At the HSE06 level, BaHfSe₂S in Pnma shows a calculated band gap of 1.4 eV.
At the r2SCAN level, the YPdIn₂ (170) surface in Cmcm shows a surface energy of 1.1 J/m2.
According to r²SCAN+rVV10, manganese distannide in I4/mcm has a calculated band gap of 0.0 eV.
According to r²SCAN+rVV10, harmonic, Ba₄Sr₁₂LaAsS₁₆ in I4/m has a lowest optical phonon at Γ (negative if imaginary) by r2SCAN of 51 cm⁻¹, a highest phonon at Γ without the LO shift by r2SCAN of 263 cm⁻¹, a lowest phonon among the waves that double the cell (negative if imaginary) by r2SCAN of 31 cm⁻¹, a most imaginary phonon (negative, or 0 if there is none) by r2SCAN of 0 cm⁻¹, a top of the phonon spectrum by r2SCAN of 282 cm⁻¹ and a mean phonon frequency by r2SCAN of 152 cm⁻¹.
At the r2SCAN level, HfSiS in P4/nmm shows a net moment of 0.0 μB/atom.
According to r²SCAN, against HSE06's band edges, a substitutional Mn impurity at the Sn site (Mn_Sn) in inverse spinel magnesium orthostannate in Imma has a defect's donor level, below the conduction-band bottom of 3.67 eV, a defect's acceptor level, above the valence-band top of 3.49 eV and a depth of Mn's deepest level of 0.98 eV.
At the r2SCAN level, the (311) surface of LiMg2Pd in Fm-3m shows a surface energy of 1.0 J/m2.
At the r2SCAN level, EuCo₅P₃ in Cmcm shows a density of 7.77 g/cm³, an energy above competing phases of 2 meV/atom, a cohesive energy of 4.65 eV/atom and a states at Fermi level of 0.49 per eV per atom.
According to HSE06, EuP5O14 in P21/c has a calculated band gap of 3.4 eV.
According to r2SCAN, yttrium(III) selenide in Ia3̄ has a shear modulus of 23 GPa and a Young's modulus of 61 GPa.
At the RPBE level, the Ta₂Ga₅Al (100) surface in P2₁ shows an adsorption energy of O by RPBE of -0.68 eV.
At the r2SCAN level, LiBaSr₂CuSc₂O₅Te₂ in I4̄m2 shows a bulk modulus of 80 GPa.
According to r2SCAN, ditantalum nitride in P3̄1m has a shear modulus of 162 GPa and a Young's modulus of 412 GPa. As measured, Ta2N (P63/mmc) has a Young's modulus of 400 GPa (film, vacuum annealed at 600 C, on sapphire, nanoindentation).
At the r2SCAN level, the La₃BiO₃ (100) surface in Pnnm shows a surface energy of 0.7 J/m2.
According to r2SCAN, LiBaSrBiSe in P4/nmm has an electronic permittivity by r2SCAN of 7.55.
According to HSE06, SrAu₂O₄ in I4₁/a has a calculated least direct gap of 3.27 eV.